First-principles data

Compound	Space group	Method	Volume per atom [Å3/atom]
CsNdHgTe3	Cmcm	r2SCAN+rVV10	38